At the r2SCAN level, AlPt₃Pd₃MgNaSi₃ in Cm shows a net magnetic moment μ of 0.0 μB per atom.
At the r2SCAN level, CsBaIr4As4 in P4/mmm shows a net magnetic moment μ of 0.0 μB per atom.
At the r2SCAN level, TaZn₂AgNa₂O₆ in C2/m shows a net magnetic moment μ of 0.0 μB per atom.
At the optB86b-vdW level, Ga₂SiO₅ in Pnnm shows a net magnetic moment μ of 0.0 μB per atom.
At the r2SCAN level, Ag2SiO3 in P212121 shows a net magnetic moment μ of 0.0 μB per atom.
At the PBE0 level, ZrSr₂GeO₆ in I4/m shows a net magnetic moment μ of 0.0 μB per atom.
In the lab, Fe2MgO4 (spinel, Fd-3m) shows a saturation moment per atom of 0.157 μB (extrapolated to 0 K). At the r2SCAN level, Fe₂MgO₄ in Cmcm shows a net magnetic moment μ of 0.0 μB per atom.
At the r2SCAN level, ZrSc₂Ge₃ in Cmcm shows a net magnetic moment μ of 0.0 μB per atom.
At the r2SCAN level, Zn₃Cs₂S₄ in Ibam shows a net magnetic moment μ of 0.0 μB per atom.
At the r2SCAN level, Fe5Te4 in I4/m shows a net magnetic moment μ of 0.0 μB per atom.